Task: estimate the r²SCAN+rVV10 result for Ta2Mn3Si (R-3m).
Answer: enthalpy of formation -0.4 eV atom⁻¹

Q: What does DFT (PBEsol) give for ordered Sc2Se2Te0.5S0.5 (C2/m) (remark: doubtful)?
A: The ε(0) is 26.

Task: estimate the MS1 result for CsAg2Br3 (Immm) (on the lattice of CsAg2Cl3).
Answer: calculated E_g^dir 2.491 eV

Q: What does WC give for KZn4P3 (R-3m)?
A: The calculated E_g^dir is 0.433 eV.

Q: What does DFT (PBEsol) give for ordered Cs0.5Rb0.5LiZnO2 (C222) (-2% uniaxial strain along [001])?
A: The ε(0) is 15.

Task: estimate the HSE06 hybrid DFT result for Cd2ZnS2Te (P3m1).
Answer: bulk modulus 52 GPa

Q: What does MACE-MPA-0 (machine-learned potential) give for V2FeNi9 (Immm)?
A: The cell volume per atom is 11 Å³/atom.

Task: estimate the r2SCAN meta-GGA result for Ba2Tl2O5 (Ima2).
Answer: maximum first-shell bond length around barium 2.979 angstrom